Calculated properties

dissociation of adsorbed AlH2F into AlH2* and F* on Al-terminated Al3Ta(110) by harmonic transition-state theory on rev-vdW-DF2 (remark: this method missed its lab check on barriers) -> log10 of the forward rate constant in s⁻¹ at 200 °C 6.7, log10 of the forward rate constant in s⁻¹ at 300 °C 7.8, log10 of the forward rate constant in s⁻¹ at 400 °C 8.6, log10 of the backward rate constant in site⁻¹ s⁻¹ at 300 °C and unit coverages 12.9, log10 of the reactive sticking probability at 300 °C 0.0
one Ni atom on free-standing monolayer 1T-ZrS2 with two S vacancies, one in each face and as close as they can be by RPBE on r2SCAN+rVV10 geometries (remark: the same calculation in r2SCAN+rVV10 missed its lab check; the empty opening is metastable) -> E_bind at the most favourable binding site, free-atom reference, positive when bound 4.32 eV, energy of the transition state for crossing the sheet, with the free atom as zero -2.88 eV, most favourable site energy, adatom on the perfect sheet taken as zero -0.36 eV, energy of the penetration transition state referenced to the adatom on the pristine sheet 1.09 eV
single Au atom adsorbed at an A-type, square-microfaceted step of Cu(111) by transition-state theory on PBEsol with r2SCAN+rVV10's prefactor (remark: the same calculation in r2SCAN+rVV10 missed its lab check on barriers) -> Γ_edge per path for hops along the step foot at 25 °C 7.6e+06 s⁻¹, Γ_edge per path for hops along the step foot at 100 °C 9.5e+07 s⁻¹, Γ_edge per path for hops along the step foot at 250 °C 1.7e+09 s⁻¹, Γ_edge per path for hops along the step foot at 400 °C 8.3e+09 s⁻¹
elementary step cyclo[CH2CH2CH2CH2CH2CH]* → cyclo[CH2CH2CH2CH2CHCH]* + H* on the Ni(111) surface by harmonic transition-state theory on r2SCAN+rVV10//rev-vdW-DF2 (remark: the same calculation in rev-vdW-DF2 missed its lab check on barriers) -> log10 of the forward rate constant in s⁻¹ at 200 °C 10.7, log10 of the forward rate constant in s⁻¹ at 300 °C 11.1, log10 of the forward rate constant in s⁻¹ at 400 °C 11.4, log10 of the backward rate constant in site⁻¹ s⁻¹ at 300 °C and unit coverages 6.3
amorphous InGaZnO4, O atom (bonded to 2 In, 1 Ga and 1 Zn; 3.01 Å from the defect) at interstitial H (charge +1; as a hydroxyl; nearest metals Ga at 2.6 Å, In at 2.6 Å, Zn at 2.6 Å, Zn at 2.9 Å and Ga at 3.2 Å) by LAK on r2SCAN geometries (remark: such values missed their lab check; a learned potential made the glass; includes a lasting rearrangement of the glass; the sign means little, as η is near 1) -> ¹⁷O C_Q -3.71 MHz
single gas-phase pair of neutral C and Ti atoms, spin-polarized (unrestricted), lowest state found by scalar-relativistic CCSD(T) (remark: unlike r2SCAN's) -> net number of unpaired spins at a separation of 0.125 Å 2, net number of unpaired spins at a separation of 0.15 Å 2, net number of unpaired spins at a separation of 0.2 Å 2, net number of unpaired spins at a separation of 0.25 Å 2, net number of unpaired spins at a separation of 0.3 Å 2, net number of unpaired spins at a separation of 0.35 Å 2
Si at the Σ5 (001) twist boundary in face-centred cubic Rh, solute concentration at the boundary of 1 atom/0.72 nm² by RPBE (remark: only its sign in r2SCAN was checked against measurements) -> change in ideal work of separation per segregant atom, Rice-Wang thermodynamic model, segregant at its most favourable site on either fracture surface (negative if embrittling) -0.06 eV
Bi2 cluster on H-terminated Si(111) (one H per top Si atom), lowest-energy 3D or upright configuration by r2SCAN+rVV10 -> minimum Bi-Bi interatomic distance in the cluster 2.66 angstrom, shortest bond length to surface H 3.19 angstrom, overall charge state of the cluster from Bader charge analysis 0.04 e, Σm_Hirshfeld over the cluster atoms (spin only) 0.0 μ_B, cluster adhesion energy referenced to the unrelaxed gas-phase cluster in its supported shape (positive means bound) 0.20 eV
baddeleyite-type HfO2, molybdenum in an interstitial position (Mo_i), spin-polarized, total moment 1 μB at charge state +1 and 0 μB at charge state 0 by HSE06 hybrid DFT (remark: the spin is unsure; such values missed their lab check) -> relaxation energy in charge state +1, from the equilibrium geometry of charge state 0 0.84 eV, Huang–Rhys S of the final charge state +1 after a vertical transition at the geometry of charge state 0 24, effective phonon frequency ħΩ for charge state +1 in the +1/0 configuration coordinate diagram 27 meV, relaxation energy in charge state 0, from the equilibrium geometry of charge state +1 0.79 eV, Huang–Rhys S of the final charge state 0 after a vertical transition at the geometry of charge state +1 23, effective phonon frequency ħΩ for charge state 0 in the +1/0 configuration coordinate diagram 26 meV
aqueous-phase ligand substitution [Sr(H2O)9]²⁺ + C2O4²⁻ → [Sr(C2O4)(H2O)6] + 3 H2O, ligand, in any protonation state: oxalate by ωB97M-V/SMD//B3LYP-D4 with 12 explicit outer waters (remark: this method missed its lab check; the method's mean absolute error on like measurements is 1.8 log units) -> log10 of the association constant at 25 °C 2.4, standard reaction free energy ΔG° at 25 °C -13.7 kJ mol⁻¹
gaseous ReI3⁺, quartet, cation of: rhenium triiodide by ωB97X-D3(BJ) -> Hirshfeld charge on Re 0.35 e, Hirshfeld charge per I atom 0.22 e, Hirshfeld spin density on Re 2.52, Hirshfeld ρ_s per I atom 0.16
adsorbed H2O2 on TMS-capped α-cristobalite SiO2(101), 2.4 O-TMS/nm² and 2.4 OH/nm², 0.61 intact molecules per nm² by r2SCAN+rVV10 (remark: one of several forms of this termination; at best metastable, as a reacted form is lower in r2SCAN+rVV10) -> total Bader charge summed over the adsorbate atoms, net of nuclear charge -0.03 e, change in vacuum level on adsorption 0.16 eV